Calculated properties

InSiGeNbO8 (space group I-4m2) by PBE (remark: doubtful: it includes the strain energy of another functional's geometry) → enthalpy of mixing ΔH_mix from the I-4m2 end members InSi2NbO8 and InGe2NbO8 9.027 meV atom⁻¹